First-principles data

crystal	symmetry	system	method	work function Φ [eV]
tetragonal IrGa3 intermetallic	No. 136	(100) surface plane, 16.2 Å film	PBEsol	4.8